Ba3Ru2O7 (space group I4/mmm), neutral Ba vacancy (9-fold site), 24-atom cell / HSE06 (remark: doubtful) / total spin moment m$_s$ of the cell: 10.11 μ_B
Co$_2$Ir$_3$W, (110) surface slab, about 8 Å thick (on the ordered crystal's own axes), with Ni for the outermost Co / BEEF-vdW (remark: doubtful) / vacuum work function: 5.07 eV
Hg$_2$SSe (space group R3m, No. 160) / r2SCAN / V/N: 27.9 Å3/atom
Al$_3$CuRu (space group I4mm, No. 107), neutral vacancy on the copper sublattice (V$_{\mathrm{Cu}}$), 25-atom cell, from the pure elements / MS-B86bl (remark: doubtful: it includes the strain energy of another functional's geometry) / energy of formation: 0.84 eV
chalcopyrite AgInSe2 (space group I-42d), (110) surface, 10.7 Å film / SCAN / valence band maximum below the vacuum level: 5.88 eV
La2Pd6B (space group P-3m1), neutral B interstitial, 27-atom cell / MS0 / density of states within about 0.4 eV of the Fermi energy: 0.277 states/eV per atom
Co3Ni2Ag (space group P-6m2), (11-20) surface, 6.4 Å film / HSE06 (remark: doubtful: the cells may be in different spin or electronic states, so their differences needn't come from the stated change) / vacuum work function: 4.05 eV
alpha-Ti (space group P63/mmc), Cu substituting for Ti, 1 in 36 / PBEsol / density of states within about 0.4 eV of the Fermi energy: 1.260 states/eV per atom
Ge$_3$RuV$_{12}$ (space group Pmmm, No. 47), neutral germanium on the vanadium site (Ge$_{\mathrm{V}}$) (site 1 of 5), 32-atom cell, from the pure elements / r2SCAN / energy of formation: 0.37 eV
AsCuFr (space group C2/m, No. 12), (010) face, 8.3 Å film / PBEsol / specific surface energy: 0.66 J/m2
CuHfSi$_2$ (space group P4/nmm, No. 129) / r²SCAN+SOC / density of states within about 0.2 eV of the Fermi energy: 0.373 states/eV per atom
Bi$_2$Pb$_2$Po$_2$S$_3$ (space group P$\bar{3}$m1, No. 164), neutral helium interstitial (He$_{\mathrm{i}}$), 36-atom cell, from the pure elements / rVV10 / energy of formation: 0.48 eV